Simulation summary

S on N's site next to Ti on Al's site in wurtzite AlN (space group P63mc) (charge +1, spin 1/2, about Cs symmetry, nucleus: Ti with 4 N at 1.91 to 2.38 Å and 1 S at 2.36 Å, part of the defect and with the most spin) was studied in HSE (remark: transition-metal guests' couplings missed their lab check; much of the isotropic part may be the PAW potential's error; the orbital term is left out, and may be large), where its principal ⁴⁷Ti hyperfine value (smallest in size) equals 23.6 MHz, its principal ⁴⁷Ti hyperfine value (middle in size) equals 24.1 MHz, its principal ⁴⁷Ti hyperfine value (largest in size) equals 67.7 MHz and its core-polarization part of the isotropic ⁴⁷Ti hyperfine coupling equals 51.0 MHz.
A Pd dopant on a Si site in 4H-SiC (4H polytype, charge +1, spin 1/2, on the hexagonal site of Si, about C3v symmetry, nucleus: Si with 4 C at 1.86 to 1.88 Å, 1.86 Å from the atom with the most spin, mean of 3 alike) was studied in HSE, where its net spin on the atom (in its Voronoi cell) equals 0.009 electrons, its net s spin on the atom (in its PAW sphere) equals -0.002 electrons, its net p spin on the atom (in its PAW sphere) equals -0.004 electrons and its net d spin on the atom (in its PAW sphere) equals 0.007 electrons.
the gas-phase ligand exchange Mo((CH3)3CN)2(N(CH3)2)2 + SiH2Cl2 → MoH((CH3)3CN)2(N(CH3)2) + SiHCl2N(CH3)2 was studied in ωB97X-D3(BJ), where its reaction entropy at 298 K and 1 bar equals 11.0 J/(mol K) and its zero-point contribution to the reaction enthalpy equals 2.6 kJ/mol.
A surface In atom (bonded to 5 O, and to Cl of the adsorbate; 1.3 Å below the adsorbate-free surface's top heavy atom) beside reacted HCl (split into Cl (on In) and H (on O)) on hydroxylated bixbyite In2O3(111), with 3.4 bridging OH per nm² (coverage 0.56 per nm²) was studied in r2SCAN ΔSCF on r2SCAN+rVV10 geometries (remark: its lab check passed, but had no case like this; its calibration, in a metal, may not carry over; other products may be lower), where its core-level In 3d5/2 binding energy (from the vacuum level of the adsorbate-free surface, calibrated to one measured line) equals 448.80 eV.
Within LDA on r2SCAN+rVV10 geometries, a free-standing (010) slab of polar orthorhombic (Pca21) Hf0.5Zr0.5O2 with 6 cation layers (polar axis c, Hf and Zr in alternate planes, at -1.5% biaxial strain, bare) (remark: not checked against measurements; it may have no barrier to the lower form; only metastable) is found to have a surface energy (mean of both faces, relative to the equally strained crystal) of 2.11 J/m2, an energy relative to the bulk monoclinic (P21/c) phase without strain of 605.3 meV per cation and a magnitude of the difference between its faces' vacuum levels of 0.00 eV.
Within HSE06 on r2SCAN geometries, a Zn atom (neighbours O at 1.85, 1.88, 2.13 and 2.25 Å; nearest metal Ga at 3.03 Å; 2.21 Å from the defect) at an O vacancy (charge +2; the missing O was bonded to 2 Ga and 2 Zn; nearest metals Ga at 2.1 Å, Zn at 2.2 Å, Zn at 2.5 Å, Ga at 2.6 Å and Ga at 3.4 Å) in amorphous mixed oxide of indium, gallium and zinc in the atomic proportions 1:2:1 (remark: such values missed their lab check; a learned potential made the glass; the sign means little, as η is near 1) is found to have a quadrupole coupling C_Q of ⁶⁷Zn of -48.3 MHz and a field-gradient asymmetry η of 0.96.
Within HSE06 on r2SCAN geometries, an O atom (bonded to 1 Ga and 3 Zn; 3.64 Å from the defect) at an O vacancy holding two H (charge +2; as one H on metal and a hydroxyl; the missing O was bonded to 2 Ga and 1 Zn; nearest metals Ga at 1.7 Å, Zn at 2.0 Å, Ga at 2.9 Å, Zn at 3.0 Å and Ga at 3.3 Å) in amorphous Ga-Zn mixed oxide with a molar Ga-to-Zn ratio of 1:5 (remark: such values missed their lab check; a learned potential made the glass) is found to have a quadrupole coupling C_Q of ¹⁷O of -3.05 MHz.
Within rev-vdW-DF2, atomic O on the Pd(111) surface (the most weakly bound atom of an adsorbed layer of 5.0 O atoms/nm² (3 per cell), with the others left on the surface, most stable site) is found to have a largest displacement of a host atom (in the cell, from all its O atoms together) of 0.05 Å and a strain energy of the host lattice (in the cell, from all its O atoms together) of 0.06 eV.
The band of the antisymmetric deformation of CH3 bonded to Pt (6 modes per cell) at the reacting site after the step Pt(MeCp)Me3 → C9H15Pt* + H* (Pt(MeCp)Me3 dissociates at a C-H bond of the ring's methyl) on bare Ru(0001) (1.0 nm² cell) was studied in rev-vdW-DF2 (remark: not checked against measurements; the product may have lower forms), where its infrared intensity (per cell, field normal to the surface) equals 6.8 km/mol.
Within G0W0@ωB97X-D3(BJ)//ωB97X-D3(BJ), gaseous SiCl(NHMe) (name: chloro(methylamido)silicon) is found to have a binding energy of occupied level 1 (counted from the highest, with levels of like energy grouped) of 9.5 eV, a binding energy of occupied level 2 (counted from the highest, with levels of like energy grouped) of 10.3 eV, a binding energy of occupied level 3 (counted from the highest, with levels of like energy grouped) of 11.8 eV, a binding energy of occupied level 4 (counted from the highest, with levels of like energy grouped) of 12.1 eV, a binding energy of occupied level 5 (counted from the highest, with levels of like energy grouped) of 13.4 eV and a binding energy of occupied level 6 (counted from the highest, with levels of like energy grouped) of 14.5 eV.
Within r2SCAN+rVV10, the removal of one surface atom as Rh(g) on initially bare Rh(111), after adsorbing 16.1 N per nm² (0.75 nm² cell) (remark: not checked against measurements; a rebuilt layer, which a real surface needn't reach; an upper bound; r2SCAN+rVV10's magnetism here may be an artefact) is found to have a removal energy (at the easiest site found, with any ligands taken from the surface) of 6.72 eV.
Within RPBE//rev-vdW-DF2, decomposition of surface-bound Mo(cyclo-CCHCHCHCHCH)(C6H6) to adsorbed Mo(C6H6) and adsorbed cyclo-CCHCHCHCHCH on molybdenum (110) (remark: an adsorbate's ring lies on the surface, and has nearly left its metal; the saddle has no imaginary mode on a rigid slab) is found to have an activation barrier from the adsorbed reactant of 0.87 eV.
Within r²SCAN, a Ga atom (bonded to 4 O; 3.86 Å from the defect) at interstitial H (charge -1; as a hydroxyl; nearest metals Ga at 2.4 Å, Ga at 2.5 Å, Ga at 2.6 Å, Ga at 3.0 Å and In at 3.1 Å) in amorphous mixed oxide of indium, gallium and zinc in the atomic proportions 1:4:1 (remark: such values missed their lab check; a learned potential made the glass; metals trap two of the electrons, and in HSE06 such forms are almost never as stable as charge +1) is found to have a quadrupole coupling C_Q of ⁷¹Ga of 6.7 MHz and a field-gradient asymmetry η of 0.10.
The etch step (*Si)(*SiH)2SiI + I2(g) → (*SiH)2SiI2 + *SiI (I2 breaking the Si-Si back bond) on H-covered Si(110) with one adatom bound to each topmost Si (1.25 nm² cell) was studied in r2SCAN+rVV10 (remark: a ligand bridges two atoms, which the equation doesn't show; other bonds change too), where its zero-point correction to the reaction energy (from the separated reactants to the product) equals 0.01 eV.
Within LDA on r2SCAN+rVV10 geometries, a shorted MIM capacitor with a wurtzite GaN(0001) layer and SrMoO3(001) electrodes (MoO2 termination) (8 cation planes thick, cubic perovskite SrMoO3 strained to fit the film, abrupt single-domain model) (remark: the same calculation in HSE06 missed its lab check; a band edge is near the Fermi level in r2SCAN+rVV10, so carriers may spill into the film; in GaN, electron barriers came out too high and hole barriers too low) is found to have an electron barrier (interface that the polarization points away from) of 1.25 eV, an electron barrier (interface that the polarization points toward) of 0.16 eV, a hole barrier (interface that the polarization points away from) of 0.74 eV and a hole barrier (interface that the polarization points toward) of 1.83 eV.
the product complex of the gas-phase protolysis Rh(MeCp)(chd) + N2H4 → Rh(NH2NH)(chd) + MeCpH (singlet; MeCpH: 1-methylcyclopentadiene, chd: 1,3-cyclohexadiene) was studied in ωB97X-D3(BJ), where its Rh-C distance (bond that the reaction breaks) equals 2.24 Å, its Rh-C Mayer bond order (bond that the reaction breaks) equals 0.96, its H-N distance (bond that the reaction breaks) equals 2.55 Å, its H-N Mayer bond order (bond that the reaction breaks) equals 0.00, its Rh-N distance (bond that the reaction forms) equals 2.03 Å and its Rh-N Mayer bond order (bond that the reaction forms) equals 1.09.